Simulation summary

Bi1 S1 Sb3 Se3 Te2, nanosheet; HSEsol (remark: doubtful); ionisation energy: 6.18 eV
Hf1 S4 Sn1 in Imma; PET-OMAD-S (machine-learned potential); formation enthalpy: -0.97 eV/atom
Al6 As2 P1 Sb3 in Cm; DFT (PBEsol) (remark: doubtful: it includes the strain energy of another functional's geometry); E$_{mix}$ (ref. Al$_{2}$AsSb and Al$_{2}$PSb, both R3m): -0.537 meV atom⁻¹
Al5 Co1 in P2/m, neutral missing Al atom (next to 8 Al and 4 Co), 36-atom cell; r2SCAN meta-GGA; mean density of states in a window of roughly ±0.4 eV centred on E$_{F}$: 0.396 states/eV per atom
C1 Si3 in R$\bar{3}$m, P-on-C substitution, 1 in 8; vdW-DF-cx; mean density of states in a window of roughly ±0.4 eV centred on E$_{F}$: 0.166 states/eV per atom
W2Mo5 in C2/m, (100) surface, 14.0 Å film; DFT (PBEsol); mean nearest-neighbour distance: 2.608 angstrom; film thickness measured between the outermost atomic centers: 12.82 angstrom; minimum interatomic distance: 2.447 angstrom
Co1 Pd1 in P$\bar{6}$m2, (11$\bar{2}$0) face, 7.9 Å film; DFT (PBE); mean density of states in a window of roughly ±0.2 eV centred on E$_{F}$: 1.174 states/eV per atom; spin polarization near the Fermi level: -79.75 %; highest spin moment of any atom: 2.038 μB
C54 TiSi2 in Fddd, neutral Si vacancy, 36-atom cell, Ti-rich; PET-OMat-S (machine-learned potential); energy of formation: 1.29 eV
S1 Sb2 Se1 Te1 in R3m, nanosheet, 2 layers; r2SCAN+rVV10 (remark: doubtful); ionisation energy: 5.74 eV
CoFe in Cmmm; DFT (PBEsol); net magnetization: 2.19 μ_B/atom [expt.: CoFe (CsCl type (B2), Pm-3m): saturation moment per atom = 2.35 μB (atomically ordered)]
Rb1 Sm1 Te2 in R$\bar{3}$m; CHGNet 0.3.0 (machine-learned potential); volume: 39.8 Å3/atom
Na4PdPtAs4 in C2/m, (100) surface, 20.4 Å film; DFT (PBE); mean density of states in a window of roughly ±0.2 eV centred on E$_{F}$: 0.150 states/eV per atom
Ge1 O4 Zn2 in I$\bar{4}$2d, (110) face, 10.1 Å film; DFT (PBEsol); electron affinity χ: 6.10 eV
RbO3Cl in R3m, Sr substituting for Rb, 14.3% Sr; DFT (PBEsol); calculated max. energy gap near E$_{F}$: 4.600 eV; calculated HOMO-LUMO gap: 0.000 eV
Mg3 O5 Zn2 in I4/mmm, (110) face, 6.4 Å film; DFT (PBE); ionisation energy: 4.90 eV
Si1 Sn1 in Imm2; DFT (PBE); formation enthalpy: 0.20 eV/atom